According to r2SCAN meta-GGA, a Ta dopant on a Nb site in HfNb$_{2}$C$_{3}$ [P$\bar{3}$m1, No. 164] (1 of 8 replaced) has a density of states within about 0.4 eV of the Fermi level of 0.287 states/eV per atom.
At the DFT (PBEsol) level, Ni (111) (d$_{slab}$ = 12.0 Å) shows a magnetic moment of 0.65 μB per atom.
According to DFT (PBEsol), the (100) surface of Nb3B4 [Immm] (7.8 Å film) has a density of states within about 0.2 eV of the Fermi level of 0.305 states/eV per atom.
According to r2SCAN+SOC, a neutral S-site vacancy (site 3 of 4) in Cd$_{5}$ZnS$_{4}$Te$_{2}$ [P3m1, No. 156] (36-site supercell, all Δμ = 0 relative to the elemental phases) (remark: doubtful: it includes the strain energy of another functional's geometry) has a formation energy of 3.50 eV.
According to HSE06 hybrid DFT, Tl substituting for Sn in a sheet of SnPS3 (16.7% Tl) (remark: doubtful: the k-mesh, or the interpolation on it, may be too coarse) has an electron affinity of 5.63 eV.
At the HSE06 hybrid DFT level, CuHg2AlSe4 [I-4] shows a hole mass (harmonic mean over directions) of 0.229 m_e.
At the DFT (PBEsol) level, a (110) film of Sr2MgZn (about 8 Å thick, with Tl for the outermost Mg) shows a mean distance to the nearest neighbour of 3.324 Å, a height between the outermost atoms of 5.694 Å and a distance from a replaced site to the nearest atom of the rest of the film of 3.400 Å.
According to HSE06 hybrid DFT, the (110) surface of W2Rh3Zn [P4/mmm] (7.8 Å film) has a calculated band gap of 0.00 eV.
According to DFT (PBEsol), P substituting for O (site 1 of 14) in La2Si2O7 [P1] (1 in 28) has a net spin moment of the cell of 1 μB and a largest spin moment on one atom of 0.357 μB.
According to LDA (VWN), a P dopant on a Se site (site 2 of 2) in Zr$_{3}$S$_{3}$Se$_{2}$Te [P3m1, No. 156] (x_P = 25%) has a density of states within about 0.4 eV of the Fermi level of 0.250 states/eV per atom.
At the DFT (PBEsol) level, MgHf12In3 [P4/mmm] shows a density of states within about 0.4 eV of the Fermi level of 0.825 states/eV per atom.
According to MACE-MPA-0 (machine-learned potential), an In dopant on a Pt site (next to 6 Te) in mitrofanovite Pt$_{3}$Te$_{4}$ (1 of 12 replaced) has a substitution energy of 0.96 eV.